InSb2Se4Cl in C2/m, no. 12; r2SCAN+rVV10; net magnetic moment: 0.0 μB per atom
InN; HSE; net magnetic moment: 0.0 μB per atom
HgBi in R-3m, no. 166; r2SCAN+rVV10; net magnetic moment: 0.0 μB per atom
Ti2Ru in I4/mmm; r²SCAN; net magnetic moment: 0.0 μB per atom
InGeI5 in P4/n, no. 85; r2SCAN+rVV10; net magnetic moment: 0.0 μB per atom
ThPb in Fm-3m, no. 225; GGA-PBEsol; net magnetic moment: 0.0 μB per atom
BaTaNF4 in P4, no. 75; r²SCAN; net magnetic moment: 0.0 μB per atom
orthopyroxene MgGeO3; r²SCAN; net magnetic moment: 0.0 μB per atom
NbTeSe in P3m1, no. 156; r2SCAN+rVV10; net magnetic moment: 0.0 μB per atom
La(BF4)F2 in P21; r2SCAN+rVV10; net magnetic moment: 0.0 μB per atom
Sb5Te4 in C2/m, no. 12; r²SCAN; net magnetic moment: 0.0 μB per atom
InZrCl4F in Pmmn; r2SCAN+rVV10; net magnetic moment: 0.0 μB per atom